Computed values

gaseous TeO(OH), name: hydroxooxotellurium by ωB97X-D3(BJ) → zero point energy (ZPE) 0.420 eV
trinickel silicide (space group Pm-3m, No. 221), V_Ni–V_Si complex by r2SCAN (remark: not checked against measurements; uses lower magnetic states in which it wasn't relaxed) → complex binding energy (isolated defects minus complex) for Si vacancy and Ni vacancy 0.02 eV
baddeleyite-type hafnium oxide, La(Hf), charge 0, spin 1/2, about C1 symmetry, nucleus: Hf with 7 O at 2.02 to 2.46 Å, 2.04 Å from the atom with the most spin by PBEsol on HSE06 geometries (remark: the isotropic part lacks core polarization) → isotropic hyperfine coupling constant of ¹⁷⁷Hf -14.4 MHz, dipolar ¹⁷⁷Hf hyperfine coupling constant T (A∥ = a_iso + 2T) -0.67 MHz
amorphous indium gallium zinc oxide with an atomic ratio of In:Ga:Zn = 3:1:1, In atom (bonded to 5 O at 2.02 to 2.55 Å), defect-free, quenched sample 1 by LAK on r2SCAN geometries (remark: such values missed their lab check, which had only other elements; a learned potential made the glass; the sign means little, as η is near 1) → C_Q (e²qQ/h) of ¹¹⁵In -318 MHz
wurtzite AlN with 33.3% Zn and 16.7% Ta on the cation sublattice, stress-free, one quasi-random Al24Zn16Ta8N48 cell, uniform polarization reversal through the layered hexagonal structure by r2SCAN+rVV10 (remark: this method missed its lab check; real films switch at far lower fields) → intrinsic coercive field for forward switching, from the steepest slope of the energy path 13.7 MV/cm, intrinsic Ec from the steepest slope of the path (backward) 16.0 MV/cm
zincite (zinc oxide), (V(Zn) + Ga(Zn)) complex, charge 0, spin 1/2, about C1 symmetry, nucleus: Ga with 4 O at 1.80 to 1.90 Å, part of the defect, 4.77 Å from the atom with the most spin by HSE06 (remark: the isotropic part lacks core polarization) → isotropic hf interaction constant a of ⁶⁹Ga -0.76 MHz, Ga-69 dipolar hyperfine constant A_dip (A∥ = A_iso + 2A_dip) 0.15 MHz
a-InGaZnO4 (low density, 4.75 g/cc), O atom (neighbours Zn at 2.06 Å (which has 4 O), In at 2.07 Å (4 O), In at 2.09 Å (5 O)), defect-free, quenched sample 4, 1 eV broadening, energy scale calibrated to ZnO's measured peak by LAK with a full core hole on r2SCAN geometries (remark: such values missed their lab check; a learned potential made the glass) → rising-edge energy at 0.25 Mb in the O K-edge absorption spectrum 530.28 eV, E_centroid (O K-edge XAS, 528–548 eV) 538.28 eV, energy of the 1st of 3 peaks in the oxygen K-edge X-ray absorption spectrum 532.4 eV, O K-edge absorption peak energy (2nd of 3 peaks) 541.4 eV, O K-edge XANES peak position (peak 3 of 3) 544.0 eV
Co adatom on bare GaAs(110) by HSE06//r2SCAN+rVV10 (remark: the same calculation in r2SCAN+rVV10 missed its lab check on barriers; it lies within the top layers, so is no ordinary adatom; assumes that the spin changes freely along the path) → surface migration energy by the hopping mechanism, easiest direction 0.215 eV, adatom migration barrier for hopping in the second most favourable direction 0.773 eV